Crystal	Case	Functional	Remark	EB(Ge 3d5/2) (adsorbate-free surface E_vac = 0, calibrated to one experimental line) [eV]	Ge 3d5/2 core-level shift with respect to the substrate line [eV]
bare Ge(100), with buckled dimers (p(2×2))	surface Ge atom (bonded to 3 Ge, and to Ti of the adsorbate; 0.4 Å below the adsorbate-free surface's top heavy atom) beside intact adsorbed TiCl4, coverage 0.78 per nm²	HSE06 ΔSCF on r2SCAN+rVV10 geometries	its lab check passed, but had no case like this; a 3p hole stands in for the 3d one	33.67	-0.15